Simulation summary

formula; space group; system; functional; remark; CBM depth below vacuum [eV]
BaSiSe₃; No. 12; (001) surface plane, slab thickness = 21.3 Å; DFT-HSE06; -; 2.33
LaCuS₂; No. 156; (11-20) surface plane, slab thickness = 10.1 Å; r2SCAN+rVV10; -; 2.38
Cd₂Zn₃S₄Se; No. 44; (100) surface plane, slab thickness = 5.9 Å; DFT-r2SCAN; -; 3.76
SnSSe; -; neutral sulfur antisite on the selenium site (SSe) in a sheet, periodic cell with 24 atoms; HISS; -; 5.07
BaSn₂Te₃; No. 26; (110) surface plane, slab thickness = 4.1 Å; BEEF-vdW; -; 3.56
CaZnPH; No. 166; (11-20) surface plane, slab thickness = 4.0 Å; DFT-HSE06; -; 2.14
NiSe2; P-3m1; sheet, 1 layer; DFT (LDA); -; 4.78
Cd₃Se₂Te; No. 44; (010) surface plane, slab thickness = 6.6 Å; DFT-r2SCAN; -; 3.89
CaBiO₂I; No. 107; (100) surface plane, slab thickness = 9.9 Å; DFT-HSE06; -; 3.28
RbNbS₃; No. 36; (110) surface plane, slab thickness = 12.2 Å; DFT-r2SCAN; -; 4.26
PtS₂Cl₂; No. 12; free-standing 2D crystal, 3-layer slab; r2SCAN+D3(BJ); -; 6.19
LaSe2; Immm; (100) surface, 4.3 Å film; TASK; -; 2.72
Li₂SeI₆; No. 148; free-standing 2D crystal, layer count 1; PBEsol+D3(BJ); -; 4.43
WMo₂S₆; No. 8; free-standing 2D crystal, 4-layer slab; mBEEF; doubtful; 4.77
CdZn₂STe₂; No. 156; (11-20) surface plane, slab thickness = 4.2 Å; DFT-PBEsol; -; 3.29
Sr2CuP2O8; C2/m; (001) surface, 18.8 Å film; r2SCAN+D3(BJ)-ATM; not the ground state; 4.58